Crystal; Symmetry; Functional; Net moment [μB/atom]
PdPtCdPb; Cmcm; r²SCAN; 0.00
ZrHf₂BaN₄; R3̄m, No. 166; r²SCAN; 0.00
Mg₄KAs₃; P4/mmm, No. 123; r²SCAN; 0.00
HfWMoC₂N₂H₂; P3m1, No. 156; r2SCAN+rVV10; 0.00
SrV2O5; Pmmn; HSE06; 0.00
Al₂CoSr; Cmcm, No. 63; r²SCAN; 0.00
Zr₁₀KO₂N₉; R3m, No. 160; r²SCAN; 0.00
AgBa₃SbO₆; R3̄c, No. 167; r²SCAN; 0.00
Ti₆Al₃Na₂RbN₁₂; P3̄m1, No. 164; r2SCAN+rVV10; 0.00
TiGe; I41/amd; r²SCAN; 0.00
Pd₅LaRb₂As₂; I4/mmm, No. 139; r²SCAN; 0.00
osmium disilicide; Cmce, No. 64; r²SCAN; 0.00
MoO3; P213; r²SCAN; 0.00
HgAg₂SiS₄; Pc, No. 7; r²SCAN; 0.00
zinc orthosilicate-II; -; HSEsol; 0.00
InZrMgB₃; R3̄m, No. 166; r²SCAN; 0.00
Hf₃MgN; Cmcm, No. 63; r²SCAN; 0.00
Na3Ti8B18; P-6m2; r2SCAN+rVV10; 0.00
CuHg2PCl2; Fdd2; HSE06; 0.00
CsZr8W60Bi8; P4/mmm; r2SCAN+rVV10; 0.00
BaSrLuH7; C2/c; r²SCAN; 0.00
In₃NaSe₃; Pnnm, No. 58; r2SCAN+rVV10; 0.00
Mo₃C₂; Cmcm, No. 63; r²SCAN; 0.00
In₃Rh₂Sb; Pn3̄m, No. 224; r²SCAN; 0.00